Q: What does r2SCAN+D3(BJ) give for HfZrSn6S16 (No. 8)?
A: The mean separation ⟨d⟩ between zirconium and its 6 closest neighbors is 2.563 Å and the mean separation ⟨d⟩ between hafnium and its 6 closest neighbors is 2.539 Å.

Task: estimate the TM result for an antimony dopant on a germanium site (Sb_Ge) in Zr4NiGe (No. 97) (1 in 4) (remark: doubtful: it includes the strain energy of another functional's geometry).
Answer: ΔE_sub 0.4 eV

Task: estimate the OFR2 result for a neutral hafnium-site vacancy (V_Hf) (12-fold site) in Hf6GaBi2 (No. 189) (27-atom cell, from the pure elements) (remark: doubtful: it includes the strain energy of another functional's geometry).
Answer: ΔE_f 2.1 eV

Q: What does HISS give for a HfTaNb(1 0 0) slab (No. 107) (6.7 Å film)?
A: The theoretical electronic band gap is 0.0 eV.

Task: estimate the DFT-HSE06 result for a beta-strontium cyanamide(10-10) slab (No. 166) (5.7 Å film).
Answer: theoretical electronic band gap 1.7 eV

Q: What does DFT-PBEsol give for the (100) surface of EuIr2Si2 (I4/mmm) (4.1 Å film)?
A: The E_vac − E_F is 4.3 eV.

Q: What does DFT-r2SCAN give for Ti2NbSn (P42/mmc)?
A: The unit cell dimension a is 5.287 Å and the c is 5.192 Å.

Task: estimate the rVV10 result for PdNb2Te6 (No. 12).
Answer: near-Fermi-level density of states (DOS, window half-width ≈ 0.2 eV) 0.315 states/eV per atom

Task: estimate the r2SCAN+D3(BJ) result for a bismuth dopant on a tellurium site (Bi_Te) (site 3 of 4) in HfSnTe4 (No. 156) (1 in 16).
Answer: near-Fermi-level density of states (DOS, window half-width ≈ 0.4 eV) 0.355 states/eV per atom

Q: What does mBEEF give for a MgCd3STe3(11-20) slab (No. 156) (11.1 Å film) (remark: doubtful: it includes the strain energy of another functional's geometry)?
A: The surface energy per unit area is 0.2 J/m^2.

Q: What does BEEF-vdW give for a cadmium dopant on an aluminum site (Cd_Al) (9-fold site) in PdAl5 (No. 140) (1 in 40)?
A: The ΔE_sub is 0.5 eV.

Q: What does DFT-r2SCAN give for a rhenium dopant on a silicon site (Re_Si) in 2H-silicon carbide (No. 186) (1 in 36) (remark: doubtful)?
A: The largest on-site spin moment is 0.523 μB.

Q: What does DFT-r2SCAN give for the (100) surface of CoCuAl (P21/m) (7.7 Å film)?
A: The near-Fermi-level density of states (DOS, window half-width ≈ 0.2 eV) is 0.486 states/eV per atom, the degree of spin polarisation around E_F is -27.57 % and the largest on-site spin moment is 1.806 μB.

Task: estimate the DFT-PBEsol result for a gold dopant on a titanium site (Au_Ti) in BaTiO3 (barium titanium oxide) (No. 38) (1 in 6).
Answer: ΔE_sub 10.5 eV

Task: estimate the HISS result for a thin (110)-oriented layer of Ti2ZnGe3 (about 8 Å thick (on the ordered crystal's own axes), with Zr for the outermost Ti).
Answer: near-Fermi-level density of states (DOS, window half-width ≈ 0.2 eV) 0.292 states/eV per atom

Task: estimate the DFT-PBEsol result for a nitrogen dopant on a sulfur site (N_S) in a sheet of NiSeS (25% N).
Answer: near-Fermi-level density of states (DOS, window half-width ≈ 0.4 eV) 0.612 states/eV per atom